Crystal & Symmetry & System & Theory & Remark & Result \\
\hline
reaction Sc(N(CH3)2)3(g) + SiHCl3(g) → ScSi(s) + 14/5 CH3NCH2(g) + 1/5 HCN(g) + 1/2 H2(g) + 1/5 CH4(g) + 3 HCl(g) & - & - & ωB97M(2) with measured sublimation enthalpies and rev-vdW-DF2's formation energy of the solid & the same calculation in ωB97M-V missed its lab check & reaction enthalpy at 298 K 4.45 eV \\
hydroxylated α-Al2O3(0001), with 15.3 bridging OH per nm² & - & surface O atom (bonded to H and Al, and to W of the adsorbate; donating 2 H bonds to O; 0.7 Å above the adsorbate-free surface's top heavy atom) beside intact adsorbed WOCl4, coverage 0.73 per nm² & HSE06 ΔSCF on r²SCAN+rVV10 geometries & its lab check passed, but had no case like this; a bond of the surface opens & core-level O 1s binding energy (from the vacuum level of the adsorbate-free surface, calibrated to one measured line) 536.21 eV; core-level O 1s binding-energy shift (relative to the substrate's own line) 2.05 eV \\
amorphous In-Zn oxide (In:Zn = 2:1) & - & In atom (bonded to 6 O; 3.75 Å from the defect) at an O vacancy holding one H (charge -1; as H on metal; the missing O was bonded to 3 In; nearest metals In at 1.7 Å, In at 2.3 Å, In at 2.5 Å, In at 3.0 Å and In at 3.0 Å) & DFT (r2SCAN) & such values missed their lab check, which had only other elements; a learned potential made the glass; the structure isn't a minimum in HSE06; it may ionize in a larger cell; metals trap two of the electrons, and in HSE06 such forms are almost never as stable as charge +1 & quadrupole coupling C_Q of ¹¹⁵In 146 MHz; field-gradient asymmetry η 0.42 \\
initially bare InP(110), after adsorbing 12.2 Cl per nm² & - & reaction 1/2 Cl2(g) → Cl(surface), 1.47 nm² cell & HSE06//r²SCAN+rVV10 & r2SCAN+rVV10 missed its lab check on metals; a rebuilt layer, which a real surface needn't reach & mean reaction energy (from 10.9 per nm² up to this coverage) -1.21 eV \\
first transition state (TS1) along the pathway by which HCl breaks the Ga–O bond of Ga(OH)$_{2}$(H$_{2}$O)-OGa(OH)$_{2}$(H$_{2}$O) (a cluster representing Ga$_{2}$O$_{3}$) in water & - & 3 further explicit waters, etchant at 1 mol/L, its parts already together, a path on which the metal first binds the new group; at this point: Ga-Cl forms and H transfer & B3LYP-D4/C-PCM & - & Ga-O distance (bond to the leaving group) 1.932 Å; magnitude of the imaginary frequency 592 cm-1; Ga-Cl distance (forming bond) 2.591 Å; angle between the forming bond and the bond to the leaving group 86 degrees \\
the gas-phase dissociative electron attachment e⁻ + AsMe2(NHtBu) → AsMe2 + NHtBu⁻ & - & - & ωB97M-V//ωB97X-D3(BJ) & not checked against measurements & thermochemical threshold energy at 0 K 1.98 eV \\
single Na atom on unsupported pristine single-layer graphene at 4% equibiaxial tensile strain & - & - & rev-vdW-DF2 on r²SCAN+rVV10 geometries & the same calculation in r2SCAN+rVV10 missed its lab check & binding energy (at its deepest site, against the free atom, positive if bound) 1.09 eV; energy relative to the free atom (at the transition state for passing through) 11.00 eV \\
HfN/o-Hf$_{0.5}$Zr$_{0.5}$O$_{2}$/HfN stack in short circuit ((001)-oriented Pca2_1 film, Hf-terminated (111) electrodes) & - & 8 cation planes thick, ordered alloy, rock-salt HfN strained to fit the film, abrupt single-domain model, polarization counted from cubic fluorite, polarized from bottom to top, with one O moved from the film's outermost layer into the electrode at the bottom interface, one per 79 Å², neutral cell & r²SCAN+rVV10 & not checked against measurements; the electrode is strained by up to 5.3%; the film became distorted at an interface & distance from the emptied site to the nearest Zr (after relaxation) 2.13 Å; distance from the emptied site to the nearest O (after relaxation) 2.60 Å; distance from the emptied site to the nearest N (after relaxation) 2.64 Å; distance from the emptied site to the nearest Hf (after relaxation) 2.08 Å; distance from the moved O to the nearest N (after relaxation) 2.17 Å; distance from the moved O to the nearest Hf (after relaxation) 1.95 Å \\
non-crystalline In–Ga–Zn oxide with [In]:[Ga]:[Zn] = 2:3:1 & - & O atom (of a hydroxyl; neighbours Ga at 2.02 Å (which has 5 O), Ga at 2.06 Å (5 O), Zn at 2.06 Å (5 O); H at 0.985 Å; 0.98 Å from the defect) at interstitial H (charge +1; as a hydroxyl; nearest metals Ga at 2.6 Å, Zn at 2.6 Å, Ga at 2.6 Å, Ga at 2.9 Å and Ga at 3.3 Å), broadening = 1 eV, energy calibrated to expt. ZnO peak & r²SCAN with half a core hole & not checked against measurements; a learned potential made the glass & peak cross-section of the O K-edge absorption (1st of 3 peaks) 1.03 Mb; peak cross-section of the O K-edge absorption (2nd of 3 peaks) 1.03 Mb; peak cross-section of the O K-edge absorption (3rd of 3 peaks) 1.03 Mb \\
hexagonal La$_{2}$O$_{3}$ & - & interstitial O adjacent to a Zr-for-La substitution (O$_\text{i}$–Zr$_\text{La}$), charge +1, at a 6-fold site of O, C1 symmetry, local vibrational mode: the only one found about its light atoms, mainly a stretch of O-O & DFT (r2SCAN) & - & share of the mode's kinetic energy (on the defect's O) 0.52; share of the mode's kinetic energy (on an O 1.46 Å from the defect's O) 0.48; angle of the motion from the c axis (for the defect's O) 54 degrees \\
anatase TiO$_{2}$ & I4$_{1}$/amd & Cu-for-Ti substitution (CuTi), spin magnetic moments of 5 and 4 μB in charge states +2 and +1, respectively & HISS & the same atoms are lower as another defect; a lower electronic state was found; such values missed their lab check & vertical emission energy if radiative (electron capture at charge +2) 2.19 eV \\
wurtzite AlN co-doped with Ca (8.33% of cation sites) and Zr (8.33% of cation sites) & - & (0001)-oriented film at 0% epitaxial strain, biaxial, one Al$_{40}$Ca$_{4}$Zr$_{4}$N$_{48}$ special quasirandom structure, uniform switching through the hexagonal layered (h-BN-type) phase & DFT (r2SCAN) & the same calculation in r2SCAN+rVV10 missed its lab check; real films switch at far lower fields & intrinsic coercive field from the path's steepest slope (forward) 31.2 MV/cm; intrinsic coercive field from the path's steepest slope (backward) 30.0 MV/cm \\